First-principles data

1. Ta2ScLuO8 in #3, uniaxially strained by +2.25% along [001]: DFT (PBE) (remark: doubtful) orientationally averaged effective hole mass (harmonic average) 2.485 mₑ